Task: estimate the PBE result for α-ThSi2-type lanthanum disilicide(100) surface in #141 (4.3 Å thick).
Answer: E_surf 1.0 J m-2

Task: estimate the PBE result for Co3Ni2Si10 in Immm.
Answer: atomic volume 13 Å³/atom

Q: What does PBE give for CSi3(11-20) surface in #160 (10.0 Å thick)?
A: The average DOS within approximately ±0.2 eV of the Fermi level is 0.302 states/eV per atom.

Q: What does PBEsol give for RuPtO4 in Cmmm?
A: The unit-cell parameter a is 6.361 Å, the unit-cell parameter b is 6.366 Å and the unit cell dimension c is 3.136 Å.

Task: estimate the LDA result for NbMoSe3Te in #156.
Answer: average DOS within approximately ±0.4 eV of the Fermi level 0.482 states/eV per atom

Q: What does r²SCAN give for V_Sb (q = 0) (site 5 of 6) in Ga5AlSb6 in #156 (36-atom supercell)?
A: The average nearest-neighbor outward relaxation at the defect site is -0.506 Å and the maximum displacement of a host atom from its unrelaxed position is 0.794 Å.

Task: estimate the r²SCAN result for Cl_Se (site 3 of 4) in a sheet of Sb3GaSe4Te2 (1 of 8 replaced) (remark: doubtful).
Answer: electron work function 4.4 eV

Q: What does optB86b-vdW give for a sheet of BiSbTe3 in R3m (3 layers) (remark: doubtful)?
A: The ionization energy is 4.8 eV.

Q: What does PET-OMat-S+D3(BJ) (machine-learned potential) give for Se_S (q = 0) (site 2 of 3) in Mo2S3Se in #164 (36-atom cell, μi = μi(pure element))?
A: The formation energy E_f is 0.5 eV.

Task: estimate the RPBE result for Br_S (site 2 of 2) in In2S2Se in #9 (25% Br substitution) (remark: doubtful).
Answer: average DOS within approximately ±0.4 eV of the Fermi level 0.314 states/eV per atom

Measurements on Si (Fd-3m) find a work function of 4.8 eV (single crystal, (001) face, clean 2x1 reconstructed surface, doping below 1e18 cm-3, photoemission yield spectroscopy).
Q: What does PBEsol give for the (001) surface of β-tin Si in I41/amd (4.6 Å film)?
A: The electron work function is 3.8 eV.

Q: What does LDA give for the (100) face of white tin (tin) (11.9 Å thick) (remark: doubtful: the k-mesh, or the interpolation on it, may be too coarse)?
A: The average DOS within approximately ±0.2 eV of the Fermi level is 0.562 states/eV per atom.